{"compound": "amorphous Al2O3 with 7.2 OH per nm²", "system": "reaction O-H* + MoCl5 → O-MoCl4* + HCl at a full inhibitor layer of butyl(dimethylamino)dimethylsilane (bound by SiMe2(nBu)(NMe2) + H* → SiC6H15* + C2H7N; 2.7 per nm²), less one molecule per cell,, 1.11 nm² cell, gas at 10 Pa", "method": "transition-state theory on rev-vdW-DF2//r²SCAN+rVV10", "remark": "not checked against measurements; an unconfirmed saddle; one patch of a glass that a learned potential made; the reference layer relaxed to a lower form; the separated products may be too high; the slab has a lower form; with estimated vibrations", "log10 of the net rate per site in s⁻¹, ignoring competing reactions (250 °C)": -2.6, "log10 of the net rate per site in s⁻¹, ignoring competing reactions (400 °C)": -2.4, "log10 of the net rate per site in s⁻¹, ignoring competing reactions (550 °C)": -2.2}